Relaxed structures from a DFT study of Fe on In's site near the interface of amorphous HfO2 on amorphous In3GaZn2O8

They can include metastable forms and reference structures, such as a clean host or a free molecule. Learned potentials proposed many of the starting structures, and made any amorphous part.

A periodic cell (FeGa20Hf80In59O320Zn40, charge -1, net moment 4 μB), relaxed in HSE06:
520
Lattice="11 11 0 -11 11 0 0 0 26.6804" pbc="T T T"
O 4.327 5.798 0.335
In 1.712 9.266 0.259
O 4.342 16.782 0.318
In 1.727 20.236 0.267
O 5.057 11.035 0.539
O -5.992 11.066 0.525
O -7.503 8.302 0.716
O 3.473 8.306 0.724
Ga 0.83 4.077 0.756
Ga 0.792 15.056 0.762
O -0.5 5.388 0.921
Fe -1.232 12.742 0.944
O -0.521 16.382 0.905
In -1.363 1.829 0.957
O 0.438 7.765 1.094
Zn -5.997 12.918 1.112
Zn 5.026 12.896 1.12
O 0.422 18.774 1.11
O -3.97 5.32 1.422
Zn -4.09 7.409 1.414
Zn 6.91 7.418 1.437
O -3.968 16.339 1.433
O -3.595 9.678 1.452
O 7.43 9.672 1.471
O -2.133 7.373 1.567
O -2.134 18.366 1.583
In -1.411 9.443 1.775
In -1.392 20.405 1.796
O 0.591 2.587 1.91
O 0.695 10.198 1.901
In -9.106 11.94 1.931
O 1.941 16.095 1.935
O 0.692 21.211 1.893
O 1.934 5.067 1.973
In 4.827 9.538 1.974
In -6.101 9.553 1.96
Zn -3.717 11.56 2.016
In 1.844 11.964 1.981
O 0.615 13.642 1.975
In 3.654 6.546 2.115
In 3.663 17.551 2.093
Zn 7.199 11.43 2.265
In -2.109 5.281 2.351
Ga 0.729 6.465 2.401
O -1.736 11.46 2.427
O -7.473 13.17 2.444
O 3.544 13.16 2.446
Zn 5.924 15.149 2.436
Zn -5.071 15.162 2.428
In -2.103 16.249 2.369
Ga 0.739 17.467 2.408
O 9.224 11.421 2.484
O -4.592 13.319 2.493
O 6.441 13.304 2.502
O -1.832 3.221 2.779
O -5.615 7.641 2.753
O 5.372 7.648 2.768
O -7.888 10.417 2.916
O 3.093 10.423 2.942
O -1.838 14.248 2.9
Zn 2.989 14.846 3.24
Zn 3.016 3.837 3.282
O 2.108 7.363 3.279
O 2.123 18.372 3.27
O 4.599 5.057 3.447
O 4.593 16.055 3.435
O 5.757 10.733 3.547
O -5.208 10.763 3.504
O -0.516 5.989 3.655
In 1.509 9.255 3.698
O -0.507 17.005 3.656
In 1.53 20.263 3.692
Zn -6.778 11.856 3.835
O -0.767 9.117 3.875
Zn 4.188 11.863 3.855
O -0.75 20.118 3.89
In -0.006 3.362 4.003
Zn -3.271 13.42 3.953
Zn 7.752 13.445 3.965
In -0.015 14.36 4.019
O -3.113 5.642 4.24
O 0.641 1.295 4.314
O 0.672 12.268 4.303
O -3.103 16.662 4.266
In 9.924 11.13 4.524
In -1.08 11.151 4.473
In -5.25 6.597 4.658
In 5.764 6.596 4.669
In -1.791 7.413 4.653
In -1.781 18.407 4.663
O 1.837 4.001 4.767
O 1.842 15.009 4.754
O -3.746 8.115 4.873
O 7.262 8.125 4.873
O -2.995 11.695 4.954
O 7.994 11.693 4.951
In -4.38 9.976 5.267
In 6.608 9.96 5.319
O -7.548 12.325 5.491
O 3.45 12.323 5.522
O -1.204 3.69 5.644
O 3.813 6.916 5.677
O -9.174 9.303 5.744
O 1.819 9.303 5.749
O -3.931 14.107 5.69
O 7.059 14.107 5.683
O -1.169 14.716 5.696
O 3.816 17.913 5.678
Ga -2.916 4.667 5.85
Ga -2.893 15.656 5.856
In 2.593 5.269 6.222
In -9.486 12.118 6.25
In 2.589 16.265 6.214
O -4.692 5.526 6.346
O -6.279 9.72 6.291
O 4.717 9.716 6.324
In 1.505 12.097 6.255
O -4.696 16.521 6.355
O -1.119 7.904 6.543
Ga -7.662 8.48 6.508
Ga 3.328 8.476 6.516
O -0.386 11.03 6.514
O 10.632 11.023 6.532
O -1.114 18.912 6.553
Ga -6.754 11.412 6.892
Ga 4.24 11.41 6.922
In -3.385 12.428 6.948
Zn -5.493 14.608 6.865
Zn 5.498 14.605 6.868
Zn 0.273 9.173 6.961
In 7.609 12.436 6.954
Zn 0.297 20.163 6.974
O -3.606 10.365 7.188
O 7.413 10.373 7.207
O -5.45 12.58 7.394
O 5.551 12.581 7.404
O 3.825 4.257 7.49
O -2.202 5.298 7.461
O 1.013 5.502 7.49
O 3.828 15.268 7.492
O -2.22 16.303 7.486
O 1.023 16.508 7.5
In -0.435 3.965 7.663
In -0.425 14.971 7.686
O 0.837 2.24 7.919
Ga -1.863 7.032 7.937
O -8.272 11.287 7.903
O 2.719 11.275 7.921
O 0.836 13.231 7.926
Ga -1.859 18.035 7.944
O -1.931 2.305 8.072
O -1.939 13.301 8.084
Zn -4.646 6.055 8.165
Zn -4.62 17.044 8.173
O 2.818 19.113 8.245
O 2.812 8.102 8.251
In -0.709 11.574 8.562
In 10.295 11.571 8.567
O -3.472 7.55 8.738
O 7.532 7.557 8.746
O -4.675 15.077 8.816
O 6.326 15.084 8.81
O 0.459 9.756 8.855
O 0.472 20.756 8.866
Zn 1.467 6.717 8.977
Zn 1.475 17.722 8.98
In -3.984 9.661 9.072
In 7.024 9.657 9.088
O -0.602 7.011 9.285
O -0.598 18.012 9.293
Zn -5.593 12.321 9.4
Zn 5.417 12.323 9.417
Zn -8.874 12.926 9.353
Zn 2.126 12.914 9.357
In 4.299 4.465 9.532
In -8.38 9.787 9.517
In 2.596 9.772 9.528
In 4.297 15.463 9.536
O -6.006 10.388 9.574
O 5.013 10.39 9.578
In -2.985 3.358 9.746
O -1.978 10.033 9.727
O 9.03 10.036 9.736
O -3.729 12.242 9.732
O 7.284 12.257 9.731
In -2.988 14.348 9.747
O -0.972 4.228 9.79
O -5.741 6.418 9.825
O 5.267 6.413 9.83
O -0.969 15.225 9.799
O -7.024 13.457 9.889
O 3.976 13.453 9.889
O 2.656 5.649 10.248
Ga -0.513 8.794 10.251
O 2.657 16.645 10.252
Ga -0.502 19.792 10.257
O -0.582 1.19 10.519
O -0.587 12.184 10.521
O 1.313 8.031 10.703
O -8.69 11.441 10.736
O 2.308 11.433 10.745
O 1.321 19.019 10.711
Ga -1.208 5.896 10.775
Ga -1.205 16.895 10.781
In -4.004 7.049 10.976
In 7.001 7.046 10.983
In 3.777 7.17 11.133
O -4.369 9.066 11.145
In 3.767 18.175 11.13
O 1.641 2.955 11.183
O -3 5.263 11.162
O 6.636 9.062 11.161
In -2.491 11.569 11.245
In 8.516 11.577 11.249
O 1.64 13.951 11.188
O -2.996 16.26 11.168
O -1.847 7.654 11.322
O -1.843 18.654 11.328
O -7.437 9.139 11.544
O 3.565 9.134 11.538
Ga -5.847 10.124 11.535
Ga 5.154 10.122 11.537
In -0.396 3.02 11.58
In -0.399 14.016 11.581
O -2.49 2.702 11.767
Zn -10.247 11.375 11.843
Zn 0.746 11.375 11.846
O -2.495 13.695 11.766
In -7.445 12.913 11.921
In 3.555 12.912 11.923
O 4.035 4.056 12.119
In 2.027 4.774 12.104
O -0.209 9.678 12.081
O 4.034 15.055 12.118
In 2.025 15.771 12.107
O -0.201 20.677 12.082
O -0.131 5.226 12.163
O -5.586 11.875 12.226
O 5.416 11.875 12.223
O -0.132 16.223 12.17
O -5.601 6.741 12.541
O 5.404 6.74 12.548
In 1.315 8.314 12.777
In 1.318 19.312 12.783
Zn -2.96 4.207 12.902
Zn -2.959 15.201 12.906
O -2.947 10.689 13.023
O 8.06 10.696 13.025
In -1.886 8.789 13.079
In -1.883 19.791 13.082
O -0.174 1.507 13.155
O 2.592 6.587 13.162
O -0.175 12.51 13.159
O 2.591 17.583 13.171
Ga 4.97 5.088 13.275
Ga 4.967 16.091 13.273
O -8.385 12.002 13.561
O 2.618 12.006 13.566
O -5.797 9.851 13.674
O 5.203 9.852 13.672
O -4.612 15.089 13.805
O 6.387 15.092 13.8
O 1.228 3.926 13.949
O -0.306 7.485 13.854
O -0.306 18.484 13.859
Zn -5.132 8.043 13.976
Zn 5.87 8.045 13.98
O 1.23 14.928 13.955
O -3.273 7.735 14.097
O 7.73 7.748 14.109
Hf -4.642 11.412 14.21
Hf 6.361 11.411 14.212
Zn -7.627 10.365 14.332
Zn 3.374 10.367 14.331
O -1.806 4.593 14.413
Hf -0.03 5.575 14.368
O -1.807 15.59 14.418
Hf -0.031 16.573 14.373
O -8.766 8.764 14.648
O 2.235 8.767 14.639
Hf 1.192 2.027 14.684
Zn -1.208 11.733 14.704
Zn 9.791 11.729 14.699
Hf 1.193 13.028 14.687
O 4.317 5.302 15.01
O 4.317 16.3 15.01
O -5.788 12.924 15.1
O 5.213 12.923 15.098
Hf 3.131 7 15.34
Hf 3.129 17.995 15.345
O -10.505 10.949 15.393
O 0.496 10.952 15.392
O 8.078 11.45 15.39
O -2.925 11.457 15.385
Zn -2.711 6.716 15.572
Zn -2.711 17.72 15.579
O -0.556 2.438 15.66
O -6.11 7.974 15.671
O 4.893 7.977 15.674
O -0.554 13.442 15.666
O 1.484 5.913 15.811
Hf -5.178 14.898 15.779
Hf 5.824 14.895 15.774
O 1.481 16.912 15.822
O -0.991 5.95 16.247
O -5.131 10.767 16.189
O 5.868 10.766 16.186
O -8.537 13.375 16.231
O 2.464 13.377 16.233
O -7.877 10.718 16.289
O 3.124 10.717 16.288
O -0.995 16.95 16.253
Hf -1.74 3.865 16.433
O -4.045 5.448 16.385
O -3.516 13.809 16.391
O 7.488 13.807 16.386
Hf -1.744 14.865 16.441
O -4.047 16.451 16.39
Hf -9.625 9.739 16.681
Hf 1.375 9.739 16.679
Hf -6.653 12.211 16.854
Hf 4.345 12.212 16.851
O -3.359 7.937 17.061
O 7.643 7.937 17.074
O 2.48 7.831 17.248
Hf -5.189 8.931 17.2
Hf 5.813 8.936 17.204
Hf -3.216 11.919 17.317
Hf 7.787 11.919 17.319
O -6.337 14.388 17.344
O 4.669 14.39 17.343
O 2.482 18.83 17.26
O -0.202 8.293 17.377
O -0.205 19.292 17.388
O 0.146 4.114 17.591
Hf 0.653 6.419 17.639
O 0.138 15.118 17.601
Hf 0.646 17.418 17.649
O -1.531 10.692 17.665
O 9.471 10.69 17.674
Hf 2.027 3.317 17.912
Hf 2.016 14.319 17.913
O -1.75 2.084 18.244
O -2.357 4.66 18.211
O -1.755 13.086 18.244
O -2.364 15.662 18.22
Hf -1.957 8.813 18.338
O -5.049 12.273 18.334
O 5.947 12.273 18.327
Hf -3.913 6.022 18.35
O -5.686 7.391 18.433
O 5.313 7.399 18.437
Hf -3.913 17.027 18.356
Hf -1.957 19.814 18.353
O -6.503 9.893 18.525
O 4.501 9.901 18.528
O -3.78 10.022 18.517
O 7.222 10.028 18.526
O -9.71 10.68 18.474
O 1.29 10.679 18.471
O 2.189 5.188 18.703
O -7.633 12.886 18.682
O 3.365 12.894 18.681
O 2.183 16.187 18.71
O 0.902 2.142 19.125
O 0.899 13.14 19.122
Hf -0.509 0.573 19.232
Hf -0.513 11.573 19.228
O -5.028 15.819 19.32
O 5.987 15.807 19.327
Hf -0.939 3.684 19.431
Hf -7.372 8.147 19.405
Hf 3.634 8.157 19.411
Hf -0.948 14.683 19.442
O -0.302 5.884 19.498
O -2.642 7.191 19.491
Hf -5.747 14.001 19.463
Hf 5.243 13.997 19.454
O -0.311 16.885 19.509
O -2.648 18.194 19.511
O 1.522 7.73 19.748
O 1.514 18.728 19.757
O -0.976 9.496 19.986
Hf -5.108 10.692 20.029
Hf 5.897 10.704 20.036
O -0.979 20.501 20.002
Hf -8.497 11.685 20.098
Hf 2.497 11.688 20.095
O 6.826 13.438 20.518
O -4.17 13.47 20.539
Hf 1.542 5.789 20.634
Hf 1.532 16.785 20.642
O -1.16 1.952 20.705
O -2.283 4.501 20.722
O 3.638 6.562 20.658
O -8.282 9.721 20.745
O 2.721 9.728 20.745
O -6.477 12.038 20.728
O 4.515 12.039 20.729
O -1.164 12.947 20.703
O -2.286 15.499 20.738
O 3.632 17.556 20.659
O -5.934 9.026 20.908
O 5.067 9.034 20.911
O 0.494 4.003 21.029
O -10.357 11.194 21.004
O 0.639 11.193 20.997
O 0.488 15.001 21.033
Hf -1.686 6.34 21.133
Hf 0.712 9.083 21.186
O -6.703 14.693 21.156
O 4.302 14.691 21.157
Hf -1.695 17.335 21.153
Hf 0.709 20.082 21.196
O -3.672 10.63 21.366
O 7.32 10.629 21.39
O -8.692 12.933 21.721
O 2.3 12.932 21.72
O 0.119 6.982 21.872
O 0.109 17.984 21.885
Hf -3.493 14.49 22.043
Hf 7.492 14.49 22.001
Hf 0.327 2.157 22.082
O -2.947 7.598 22.086
Hf 0.314 13.147 22.094
O -2.942 18.6 22.118
Hf 4.398 5.497 22.24
Hf 4.393 16.495 22.243
O -4.586 5.208 22.391
O -4.587 16.208 22.405
O 2.264 5.639 22.533
O 2.258 16.643 22.539
Hf -7.105 9.145 22.604
Hf 3.902 9.151 22.609
Hf -2.781 9.515 22.647
Hf 8.214 9.519 22.674
Hf -6.832 13.153 22.664
Hf 4.15 13.154 22.666
O 1.966 8.569 22.818
O -0.769 9.393 22.768
O 1.959 19.565 22.823
O -0.77 20.406 22.801
O -2.13 5.353 23.064
O -6.807 11.041 23.114
O 4.208 11.046 23.13
O -2.143 16.332 23.094
O -2.109 2.619 23.284
O -6.219 7.374 23.271
O 4.788 7.383 23.274
O -4.798 13.351 23.276
O 6.194 13.363 23.261
O -2.077 13.588 23.297
O 4.043 4.053 23.643
O 4.034 15.053 23.646
O 0.6 0.684 23.721
O 0.598 11.681 23.706
O 0.421 3.256 23.817
Hf -3.715 6.576 23.8
Hf 1.356 6.871 23.823
O 0.437 14.25 23.822
Hf -3.724 17.577 23.818
Hf 1.344 17.869 23.831
O -3.706 8.627 24.242
O -2.381 10.888 24.233
O 7.283 8.646 24.268
O 8.619 10.911 24.252
Hf -1.288 4.225 24.562
O -7.787 12.831 24.564
O 3.211 12.833 24.57
Hf -1.265 15.183 24.585
Hf -0.478 10.239 24.673
Hf -3.45 12.678 24.71
Hf 7.538 12.703 24.675
Hf -0.481 21.253 24.695
O -7.256 9.206 24.843
O -0.05 5.909 24.908
O 3.746 9.219 24.855
O -4.871 11.168 24.918
O 6.139 11.198 24.946
O -0.07 16.911 24.912
O -5.227 5.817 24.994
O 5.754 5.817 25.012
O 2.818 6.317 25.041
O 2.807 17.308 25.048
O 0.604 8.503 25.229
O 0.597 19.514 25.24
Hf 1.17 1.91 25.26
Hf -6.873 11.121 25.266
Hf 4.13 11.134 25.281
Hf 1.153 12.883 25.281
O -2.994 14.52 25.449
O -2.973 3.51 25.485
O -2.555 6.225 25.47
O -2.588 17.266 25.496
Hf 3.847 4.361 25.608
Hf -6.501 7.396 25.585
Hf 4.494 7.411 25.601
Hf 3.816 15.34 25.614
Hf -3.682 9.883 26.043
Hf 7.303 9.897 26.078
O -0.16 0.586 26.189
O -0.408 3.13 26.208
O -1.691 9.13 26.201
O -0.13 11.513 26.164
O -0.413 14.064 26.22
O -1.694 20.158 26.22
O 2.16 3.523 26.279
Zn -4.261 4.682 26.306
O 2.143 14.507 26.292
Zn -4.231 15.695 26.318
Hf -0.954 7.115 26.366
O -5.744 14.219 26.419
O 5.245 14.202 26.416
Hf -0.973 18.108 26.376
O -4.947 8.302 26.538
O -8.638 11.297 26.497
O 2.393 11.317 26.533
O 6.05 8.314 26.558
O -3.055 11.897 26.617
O 7.955 11.969 26.633
